DFT results

Crystal & Space group & System & Theory & Remark & Net spin on the atom (in its Voronoi cell) [electrons] \\
\hline
diamond cubic Si & Fd-3m & Sn on Si's site next to a vacancy of Si, charge -1, spin 1/2, about C2h symmetry, nucleus: Si with 4 Si at 2.35 to 2.36 Å, 3.9 Å from the atom with the most spin, mean of 4 alike & DD-PBE0 on HSE06 geometries & sensitive to the k-mesh & 0.016 \\